Simulation summary

| crystal | symmetry | case | theory | remark | result |
|---|---|---|---|---|---|
| rock-salt TiN | Fm-3m | - | DFT-PBEsol | - | density of states within about 0.2 eV of the Fermi level 0.401 states/eV per atom; mean Fermi velocity 7.377 10⁵ m/s |
| SnSi2CGe2 | Imm2 | ε_biax = +1.2% in the (001) plane | PET-OMat-S (machine-learned potential) | - | volume 20 Å³/atom |
| AlBAs2 | R3m | [0001] axis strained uniaxially by +1.5% | DFT (LDA) | - | calculated band gap 0.2 eV |
| InBN2 | P3m1 | - | DFT (LDA) | - | hole mass (harmonic mean over directions) 0.368 m_e |
| PtPdSi2 | Pmn2_1 | ε_biax = +0.8% in the (100) plane | DFT-PBEsol | - | density of states within about 0.2 eV of the Fermi level 0.239 states/eV per atom; energy relative to the unstrained cell 1.104 meV/atom; mean in-plane stress, positive in tension 1.678 GPa |
| GeSi5C6 | P3m1 | ε_biax = -1.5% in the (0001) plane | DFT-PBEsol | - | energy relative to the unstrained cell 9.002 meV/atom; mean in-plane stress, positive in tension -9.178 GPa |
| MgCdS2 | R3m | - | DFT-HSE06 | - | calculated smallest direct gap 2.916 eV |
| Fe3Pt2Co3 | P-4m2 | ε_biax = -0.5% in the (001) plane | DFT-PBEsol | - | density of states within about 0.2 eV of the Fermi level 0.986 states/eV per atom; spin polarisation near the Fermi level -56.60 %; largest spin moment on one atom 2.703 μB |
| CuAu-I ordered InGaAs2 | P-4m2 | - | DFT-PBEsol | - | formation energy -0.2 eV/atom |
| tellurium-I | - | ε_biax = -1.6% in the (0001) plane | r2SCAN+D3(BJ) | - | strain normal to the (0001) plane 1.022 % |
| Pb3HgSnS5 | I4mm | - | DFT-PBEsol | - | volume 24 Å³/atom |
| SiGe5P8 | Pm | - | DFT-PBEsol | - | density 3.391 g/cm³; mean distance to the nearest neighbour 2.314 Å; lattice constant a 9.694 Å; lattice constant b 3.751 Å; lattice constant c 9.852 Å; β of the conventional cell 119.1 ° |
| RbScTi2O6 | I-42m | at a pressure of 5 GPa | DFT-r2SCAN | - | hole mass (harmonic mean over directions) 1.100 m_e |
| SnSiO4 | Pmma | - | PET-MAD-S 1.6 (machine-learned potential) | - | volume 22 Å³/atom |
| LiSbS2 | Pmmm | at a pressure of 8 GPa | PET-OMat-S (machine-learned potential) | - | volume 20 Å³/atom |
| HfSn2SiO8 | Pmmm | ε_biax = -2% in the (001) plane | DFT-PBEsol | - | volume 11 Å³/atom |
| LuCdSn | F-43m | - | DFT-PBEsol | - | density of states within about 0.2 eV of the Fermi level 0.616 states/eV per atom; mean Fermi velocity 6.258 10⁵ m/s; shear modulus (Hill average) 8.80 GPa; Young's modulus (Hill average) 25.11 GPa; elastic constant C11 69.19 GPa; elastic constant C12 50.87 GPa |
| barium ferroniobate | P4/mmm | ε_biax = +2.4% in the (001) plane | CHGNet 0.3.0 (machine-learned potential) | - | energy relative to the unstrained cell 12.23 meV/atom; mean in-plane stress, positive in tension 5.768 GPa |
| LiMgZnMn3O8 | R3m | -2.25% (0001) biaxial strain, out-of-plane dimension fixed | SevenNet-l3i5 (machine-learned potential) | - | energy relative to the unstrained cell 10.38 meV/atom; mean in-plane stress, positive in tension -7.108 GPa |
| Hf3SnO8 | C222 | - | DFT-PBEsol | doubtful | hole mass (harmonic mean over directions) 2.912 m_e |
| SrZn2Ge2 | I4/mmm | -2% uniaxial strain along [100] | DFT-PBEsol | - | volume 20 Å³/atom |
| Ge3Si7 | R3m | ε_biax = -1.6% in the (010) plane | DFT-PBEsol | - | energy relative to the unstrained cell 6.575 meV/atom; mean in-plane stress, positive in tension -3.174 GPa |
| antiperovskite La3InN | Pm-3m | -2% biaxial strain in the (001) plane | DFT-PBEsol | - | calculated band gap 0.0 eV |
| CdHgSe2 | P-4m2 | ε_biax = -1% in the (001) plane | Stillinger-Weber (force field) | - | energy relative to the unstrained cell 1.379 meV/atom; mean in-plane stress, positive in tension -0.795 GPa |
| PtSSe | - | 2D form | DFT-PBEsol | - | formation energy -0.4 eV/atom |
| ZnHgTe2 | P-4m2 | - | DFT-PBEsol | - | lattice constant a 4.440 Å; lattice constant c 6.326 Å; density 6.939 g/cm³; mean distance to the nearest neighbour 2.688 Å; shortest distance from Zn to its first shell of neighbours 2.649 Å; longest distance from Zn to its first shell of neighbours 2.649 Å |
| TiMo3C4 | C2/m | ε_biax = -0.5% in the (001) plane | DFT-PBEsol | - | volume 10 Å³/atom |
| MnAl2Te4 | I-42m | +1.8% shear deformation between [001] and [100] | HSEsol | - | magnetic moment 0.0 μB/atom |
| K2LaLuTe4 | C2/m | - | MACE-MPA-0+D3(BJ) (machine-learned potential) | - | shear modulus (Hill average) 16.48 GPa; Young's modulus (Hill average) 41.14 GPa; Poisson's ratio (Hill average) 0.248; longitudinal speed of sound in a polycrystal 3.045 km/s; transverse speed of sound in a polycrystal 1.762 km/s; elastic Debye temperature 177.5 K |
| YGaAl2N4 | P-42m | at the lattice parameters of ScGaAl2N4 | LDA (VWN) | - | calculated band gap 2.2 eV |
| Sr2ZrPbO6 | P4/mmm | at the lattice parameters of Sr2ZrTiO6 | DFT (LDA) | - | hole mass (harmonic mean over directions) 0.648 m_e |
| W2S3Se | - | 2D form, +1.5% uniaxial strain along the shortest lattice vector | DFT-r2SCAN | doubtful | ionization potential 5.5 eV |